First-principles data

K2TiO2S (No. 15) by DFT-r2SCAN => potassium electric field gradient (V_zz) -1.07 ×10²¹ V/m², EFG asymmetry parameter η at the K site 0.93, K quadrupolar coupling constant C_Q (absolute value) 1.56 MHz, highest ν_NQR(K) 0.883 MHz, titanium electric field gradient (V_zz) 6.40 ×10²¹ V/m², EFG asymmetry parameter η at the Ti site 0.43
Zr2Ir2Zn (No. 71) by DFT-r2SCAN => zirconium electric field gradient (V_zz) -4.00 ×10²¹ V/m², EFG asymmetry parameter η at the Zr site 0.01, Zr quadrupolar coupling constant C_Q (absolute value) 17.0 MHz, highest ν_NQR(Zr) 5.10 MHz, zinc electric field gradient (V_zz) 11.4 ×10²¹ V/m², EFG asymmetry parameter η at the Zn site 0.67